{"formula": "amorphous phase of InGaZnO4 (3 K/ps quench)", "case": "In atom (bonded to 6 O at 2.09 to 2.55 Å), defect-free, melt-quenched sample 7", "xc": "HSE06 on r2SCAN geometries", "remark": "such values missed their lab check, which had only other elements; a learned potential made the glass", "quadrupole coupling C_Q of ¹¹⁵In [MHz]": 284}
{"formula": "amorphous In-Ga-Zn oxide (In:Ga:Zn = 2:1:1)", "case": "In atom (bonded to 5 O at 2.08 to 2.25 Å), defect-free, quenched sample 6", "xc": "r2SCAN with semicore states", "remark": "such values missed their lab check, which had only other elements; a learned potential made the glass", "quadrupole coupling C_Q of ¹¹⁵In [MHz]": -190}